formula & functional & result \\
\hline
O-covered Re–Ir–Re(0001) surface under a strain of +6% & PET-MAD (a learned potential) & adsorption energy E$_{ads}$ of O at 1/4 monolayer -5.15 eV; E$_{ads}$(O) from 1/4 to 1/2 ML -4.98 eV; energy of adsorption of additional oxygen from 1/2 up to 1 monolayer coverage -3.42 eV; vertical vibrational frequency of oxygen at a coverage of 1/4 monolayer 417 1/cm \\
O on Ru(0001) under +7% strain & PET-MAD (a learned potential) & adsorption energy E$_{ads}$ of O at 1/4 monolayer -4.13 eV; E$_{ads}$(O) from 1/4 to 1/2 ML -3.58 eV; energy of adsorption of additional oxygen from 1/2 up to 1 monolayer coverage -2.99 eV; vertical vibrational frequency of oxygen at a coverage of 1/4 monolayer 445 1/cm \\
O-covered Al–Mg–Al(111) surface under a strain of +10.5% & PET-MAD (a learned potential) & adsorption energy E$_{ads}$ of O at 1/4 monolayer -5.28 eV; E$_{ads}$(O) from 1/4 to 1/2 ML -5.66 eV; energy of adsorption of additional oxygen from 1/2 up to 1 monolayer coverage -6.40 eV; vertical vibrational frequency of oxygen at a coverage of 1/4 monolayer 325 1/cm \\
O on Mo(110) under -4% strain & r2SCAN (VASP, four layers) & adsorption energy E$_{ads}$ of O at 1/4 monolayer -4.30 eV; E$_{ads}$(O) from 1/4 to 1/2 ML -3.90 eV; energy of adsorption of additional oxygen from 1/2 up to 1 monolayer coverage -3.31 eV; Φ(1/4 ML) − Φ(clean) 0.018 eV; vertical vibrational frequency of oxygen at a coverage of 1/4 monolayer 538 1/cm \\
+1%-strained Mo(1 ML)/Pt(111) surface with adsorbed oxygen & PET-MAD (a learned potential) & adsorption energy E$_{ads}$ of O at 1/4 monolayer -5.35 eV; E$_{ads}$(O) from 1/4 to 1/2 ML -5.46 eV; energy of adsorption of additional oxygen from 1/2 up to 1 monolayer coverage -4.76 eV; vertical vibrational frequency of oxygen at a coverage of 1/4 monolayer 487 1/cm \\
oxygen adlayer on Ni(111) & RPA (VASP) & adsorption energy E$_{ads}$ of O at 1/4 monolayer -2.20 eV; E$_{ads}$(O) from 1/4 to 1/2 ML -1.17 eV \\
oxygen chemisorbed on a one-atom-thick copper overlayer on the (111) face of iridium & PET-MAD (a learned potential) & adsorption energy E$_{ads}$ of O at 1/4 monolayer -3.01 eV; E$_{ads}$(O) from 1/4 to 1/2 ML -1.98 eV; energy of adsorption of additional oxygen from 1/2 up to 1 monolayer coverage -0.57 eV; vertical vibrational frequency of oxygen at a coverage of 1/4 monolayer 414 1/cm \\
oxygen on a monolayer of Al on Ir on Al(111) at -2.5% strain & HSE06 (our DFT code) & adsorption energy E$_{ads}$ of O at 1/4 monolayer -4.55 eV; E$_{ads}$(O) from 1/4 to 1/2 ML -4.71 eV; energy of adsorption of additional oxygen from 1/2 up to 1 monolayer coverage -5.23 eV; Φ(1/4 ML) − Φ(clean) 0.51 eV \\
O on Cu(111) under +1% strain & BEEF-vdW (VASP, free layers: 2, k points: 12, layers: 4) & adsorption energy E$_{ads}$ of O at 1/4 monolayer -1.44 eV; E$_{ads}$(O) from 1/4 to 1/2 ML -0.197 eV; energy of adsorption of additional oxygen from 1/2 up to 1 monolayer coverage 1.20 eV; Φ(1/4 ML) − Φ(clean) 1.1 eV; vertical vibrational frequency of oxygen at a coverage of 1/4 monolayer 434 1/cm \\
-4.8%-strained Al(1 ML)/Ag(111) surface with adsorbed oxygen & PET-MAD (a learned potential) & adsorption energy E$_{ads}$ of O at 1/4 monolayer -5.27 eV; E$_{ads}$(O) from 1/4 to 1/2 ML -5.66 eV; energy of adsorption of additional oxygen from 1/2 up to 1 monolayer coverage -6.34 eV; vertical vibrational frequency of oxygen at a coverage of 1/4 monolayer 423 1/cm \\
O adsorbed on a V/Ru/V(110) sandwich structure strained by -4.9% & PET-MAD (a learned potential) & adsorption energy E$_{ads}$ of O at 1/4 monolayer -6.14 eV; E$_{ads}$(O) from 1/4 to 1/2 ML -5.00 eV; energy of adsorption of additional oxygen from 1/2 up to 1 monolayer coverage -4.22 eV; vertical vibrational frequency of oxygen at a coverage of 1/4 monolayer 465 1/cm \\
O on Ag(111) under +1% strain & r2SCAN (VASP, free layers: 2, k points: 12, layers: 6) & adsorption energy E$_{ads}$ of O at 1/4 monolayer -0.586 eV; Φ(1/4 ML) − Φ(clean) 1.2 eV \\
oxygen on Pd(111) at -3% strain & HSE06 (VASP) & adsorption energy E$_{ads}$ of O at 1/4 monolayer -0.782 eV; E$_{ads}$(O) from 1/4 to 1/2 ML -0.146 eV; energy of adsorption of additional oxygen from 1/2 up to 1 monolayer coverage 1.60 eV; Φ(1/4 ML) − Φ(clean) 0.52 eV \\
O on Ir(111) under +3.5% strain & the mean of r2SCAN and BEEF-vdW & adsorption energy E$_{ads}$ of O at 1/4 monolayer -1.93 eV; E$_{ads}$(O) from 1/4 to 1/2 ML -1.43 eV; energy of adsorption of additional oxygen from 1/2 up to 1 monolayer coverage -0.858 eV; Φ(1/4 ML) − Φ(clean) 0.03 eV; ΔE$_{swap}$ of the top two layers with O adsorbed 0.00 eV/atom \\
O on Co(0001) under -2% strain & PET-MAD (a learned potential) & adsorption energy E$_{ads}$ of O at 1/4 monolayer -3.99 eV; E$_{ads}$(O) from 1/4 to 1/2 ML -3.11 eV; energy of adsorption of additional oxygen from 1/2 up to 1 monolayer coverage -1.54 eV; vertical vibrational frequency of oxygen at a coverage of 1/4 monolayer 574 1/cm \\
O on Pt(111) under +3% strain & PET-MAD (a learned potential) & adsorption energy E$_{ads}$ of O at 1/4 monolayer -2.34 eV; E$_{ads}$(O) from 1/4 to 1/2 ML -1.75 eV; energy of adsorption of additional oxygen from 1/2 up to 1 monolayer coverage -0.788 eV; vertical vibrational frequency of oxygen at a coverage of 1/4 monolayer 414 1/cm \\